ωB97X-D3(BJ) predicts that the product complex of the gas-phase oxygen transfer NbHCp2 + N2O → NbH(O)Cp2 + N2 (2S+1 = 3) has a N-O distance (bond that the reaction breaks) of 3.33 Å, a N-O Mayer bond order (bond that the reaction breaks) of 0.00, a Nb-O distance (bond that the reaction forms) of 2.01 Å and a Nb-O Mayer bond order (bond that the reaction forms) of 0.95.